## rock-salt YSb (Fm-3m), at 4.5 GPa
DFT (PBEsol) results
density of states within about 0.2 eV of the Fermi level: 0.149 states/eV per atom
melting point: 2244 K
mean Fermi velocity: 7.904 10⁵ m/s
experiment: YSb (NaCl type, Fm-3m) at ambient pressure: melting point 2580 K

## Hg2AsCl (R3m)
r²SCAN+D3(BJ) results
density of states within about 0.2 eV of the Fermi level: 0.151 states/eV per atom

## TaNbCN (R3m), +6.75% shear strain between [1-100] and [0001]
DFT (PBE) results
density of states within about 0.2 eV of the Fermi level: 0.300 states/eV per atom
mean Fermi velocity: 7.465 10⁵ m/s
energy relative to the unstrained cell: 28.70 meV/atom
shear stress: 12.42 GPa

## Re2SSe3 (P3m1), on the lattice of W2SSe3
rev-vdW-DF2 results
density of states within about 0.2 eV of the Fermi level: 0.836 states/eV per atom

## BaNi2GeSi (I4mm)
DFT-LDA results
density of states within about 0.2 eV of the Fermi level: 0.609 states/eV per atom

## PbSnPF (Amm2), at 2 GPa
DFT (PBEsol) results
density of states within about 0.2 eV of the Fermi level: 0.257 states/eV per atom
mean Fermi velocity: 5.700 10⁵ m/s

## Nb2CO (R-3m), +2% uniaxial strain along [1-100], other dimensions held
DFT (PBE) results
density of states within about 0.2 eV of the Fermi level: 0.300 states/eV per atom
mean Fermi velocity: 7.117 10⁵ m/s

## Mn3Ir (P63/mmc)
DFT-LDA results
density of states within about 0.2 eV of the Fermi level: 1.035 states/eV per atom

## YNb3C3 (P-6m2), +1.5% biaxial strain in the (0001) plane
DFT (PBE) results
density of states within about 0.2 eV of the Fermi level: 1.013 states/eV per atom
energy relative to the unstrained cell: 6.388 meV/atom
mean in-plane stress, positive in tension: 1.813 GPa

## SiC (P3m1)
DFT (PBE) results
density of states within about 0.2 eV of the Fermi level: 0.224 states/eV per atom

## Pt3PdSi4 (Pm), +2.25% biaxial strain in the (010) plane
DFT (r2SCAN) results
density of states within about 0.2 eV of the Fermi level: 0.236 states/eV per atom

## body-centered cubic Mo
DFT (PBEsol) results
density of states within about 0.2 eV of the Fermi level: 0.624 states/eV per atom
mean Fermi velocity: 7.878 10⁵ m/s
shear modulus (Hill average): 125.5 GPa
Young's modulus (Hill average): 327.2 GPa
elastic constant C11: 487.0 GPa
elastic constant C12: 171.8 GPa
experiment: shear modulus 122 GPa (bcc), Young's modulus 324 GPa (wire), C11 450 GPa (bcc), C12 172.7 GPa (single crystal)

## Tl3Ge (P63/mmc), on the lattice of Tl3Pb
DFT-LDA results
remark: doubtful
density of states within about 0.2 eV of the Fermi level: 0.558 states/eV per atom

## CaIn2Si2 (P4mm)
DFT (PBEsol) results
density of states within about 0.2 eV of the Fermi level: 0.170 states/eV per atom
elastic constant C11: 78.71 GPa
elastic constant C12: 38.05 GPa
elastic constant C13: 20.71 GPa
elastic constant C33: 63.20 GPa
elastic constant C44: -9.67 GPa

## WC-type VC, +1% biaxial strain in the (0001) plane
DFT (r2SCAN) results
density of states within about 0.2 eV of the Fermi level: 0.358 states/eV per atom
mean Fermi velocity: 3.615 10⁵ m/s
spin polarisation near the Fermi level: 12.35 %
largest spin moment on one atom: 0.798 μB
energy relative to the unstrained cell: 3.371 meV/atom
mean in-plane stress, positive in tension: 5.805 GPa

## TaGe (P63/mmc)
DFT (PBE) results
density of states within about 0.2 eV of the Fermi level: 0.838 states/eV per atom
mean Fermi velocity: 4.096 10⁵ m/s